| compound | space group | case | functional | remark | result |
|---|---|---|---|---|---|
| 4H-silicon carbide | #186 | Mn substituting for C, 4H structure, Mn relaxed from the quasi-cubic C site to an interstitial-like position next to the vacancy, defect charge +1, 2 unpaired spins, no electron-phonon scattering, defect density 1e20 cm^-3 | PBEsol (partly with r2SCAN force constants) + T-matrix and Boltzmann transport | the same calculation in r2SCAN missed its lab check on dopants that give free carriers; the defect's scattering is probably a little low; leaves out scattering by the defect's spin or reorientation; from a small supercell, whose images affect the defect strongly | average rate of phonon scattering by defects at 2 THz 0.84 ns⁻¹; average rate of phonon scattering by defects at 3 THz 7.9 ns⁻¹; average rate of phonon scattering by defects at 4 THz 190 ns⁻¹; average rate of phonon scattering by defects at 6 THz 200 ns⁻¹; average rate of phonon scattering by defects at 8 THz 180 ns⁻¹; average rate of phonon scattering by defects at 12 THz 150 ns⁻¹ |
| bixbyite indium(III) oxide | - | P_i center, 1E20 defects/cc, defect charge +5, free-carrier scattering off | PBEsol (partly with r2SCAN force constants) + T-matrix and Boltzmann transport | the same calculation in r2SCAN missed its lab check on dopants that give free carriers; the defect's scattering is probably a little low; rough, as an atom is too loosely held to be harmonic | average rate of phonon scattering by defects at 0.5 THz 16 ns⁻¹; average rate of phonon scattering by defects at 1 THz 220 ns⁻¹; average rate of phonon scattering by defects at 1.5 THz 190 ns⁻¹; average rate of phonon scattering by defects at 2 THz 240 ns⁻¹; average rate of phonon scattering by defects at 3 THz 220 ns⁻¹; average rate of phonon scattering by defects at 4 THz 210 ns⁻¹ |
| B4 zinc(II) oxide | - | Ag_Zn center, 1E20 defects/cc, defect charge -1, free-carrier scattering off | r2SCAN + T-matrix and Boltzmann transport | this method missed its lab check on dopants that give free carriers; the defect's scattering is probably a little low; rough, as an atom is too loosely held to be harmonic | average rate of phonon scattering by defects at 1.5 THz 61 ns⁻¹; average rate of phonon scattering by defects at 2 THz 28 ns⁻¹; average rate of phonon scattering by defects at 3 THz 65 ns⁻¹; average rate of phonon scattering by defects at 4 THz 62 ns⁻¹ |
| rhombohedral ZnInGaO4 (indium gallium zinc oxide) | R3m, no. 160 | Al_Ga center, modeled as ordered, uncharged defects at 1E20/cm³ | r2SCAN + T-matrix and Boltzmann transport | this method missed its lab check; the real, disordered material conducts heat much less well | average rate of phonon scattering by defects at 1.5 THz 0.27 ns⁻¹ |
| α-Ga2O3 | R-3c | P on O's site, charge +5, P relaxed off the site, like an interstitial beside a vacancy, no free-carrier scattering, 1e20 defects/cm³ | HSE06 (partly with r2SCAN force constants) + T-matrix and Boltzmann transport | the same calculation in r2SCAN missed its lab check on dopants that give free carriers; the defect's scattering is probably a little low | average rate of phonon scattering by defects at 1.5 THz 30 ns⁻¹; average rate of phonon scattering by defects at 2 THz 130 ns⁻¹; average rate of phonon scattering by defects at 3 THz 390 ns⁻¹; average rate of phonon scattering by defects at 4 THz 260 ns⁻¹; average rate of phonon scattering by defects at 6 THz 260 ns⁻¹; average rate of phonon scattering by defects at 8 THz 280 ns⁻¹ |
| rutile SnO2 | P42/mnm | Cr on Sn's site, neutral, 2 unpaired electrons, 1e20 defects/cm³ | HSE06 (partly with r2SCAN force constants) + T-matrix and Boltzmann transport | the same calculation in r2SCAN missed its lab check; leaves out scattering by the defect's spin or reorientation | average rate of phonon scattering by defects at 1.5 THz 0.76 ns⁻¹; average rate of phonon scattering by defects at 2 THz 2.3 ns⁻¹; average rate of phonon scattering by defects at 3 THz 9.9 ns⁻¹; average rate of phonon scattering by defects at 4 THz 40 ns⁻¹; average rate of phonon scattering by defects at 6 THz 69 ns⁻¹; average rate of phonon scattering by defects at 8 THz 94 ns⁻¹ |
| m-zirconium dioxide | - | oxygen vacancies, fourfold-coordinated O site, neutral, defect concentration 1×10²⁰ cm⁻³ | HSE06 (partly with r2SCAN force constants) + T-matrix and Boltzmann transport | the same calculation in r2SCAN missed its lab check; the host's anharmonic force constants fit less well than usual; a lower structure may have been missed; this charge state may not be the stable one | average rate of phonon scattering by defects at 1.5 THz 0.56 ns⁻¹; average rate of phonon scattering by defects at 2 THz 1.8 ns⁻¹; average rate of phonon scattering by defects at 3 THz 11 ns⁻¹; average rate of phonon scattering by defects at 4 THz 24 ns⁻¹; average rate of phonon scattering by defects at 6 THz 28 ns⁻¹; average rate of phonon scattering by defects at 8 THz 29 ns⁻¹ |
| wurtzite aluminum nitride | P63mc, no. 186 | Ru_Al center, defect conc. 1E20/cm3, q = -2, 3 unpaired e⁻, excl. free-carrier scattering | r2SCAN + T-matrix and Boltzmann transport | this method missed its lab check on dopants that give free carriers; the defect's scattering is probably a little low; leaves out scattering by the defect's spin or reorientation | average rate of phonon scattering by defects at 2 THz 5.5 ns⁻¹; average rate of phonon scattering by defects at 3 THz 260 ns⁻¹; average rate of phonon scattering by defects at 4 THz 66 ns⁻¹; average rate of phonon scattering by defects at 6 THz 150 ns⁻¹; average rate of phonon scattering by defects at 8 THz 170 ns⁻¹; average rate of phonon scattering by defects at 12 THz 170 ns⁻¹ |
| beta-silicon nitride | - | H_N center, Wyckoff 2c N site on the threefold axis, charge state -2, H displaced off the site like an interstitial next to a vacancy, without free-carrier scattering, defect density 1×10^20 cm^-3 | HSE06 (partly with r2SCAN force constants) + T-matrix and Boltzmann transport | the same calculation in r2SCAN missed its lab check on dopants that give free carriers; the defect's scattering is probably a little low; this method makes the pure crystal's conductivity far too high; rough, as an atom is too loosely held to be harmonic | average rate of phonon scattering by defects at 2 THz 1.3 ns⁻¹; average rate of phonon scattering by defects at 3 THz 8.7 ns⁻¹; average rate of phonon scattering by defects at 4 THz 23 ns⁻¹; average rate of phonon scattering by defects at 6 THz 130 ns⁻¹; average rate of phonon scattering by defects at 8 THz 140 ns⁻¹; average rate of phonon scattering by defects at 12 THz 150 ns⁻¹ |